Formula	Symmetry	Theory	Volume per atom [Å³/atom]
tetragonal GaRuLaN	P4/nmm	PBEsol	16.7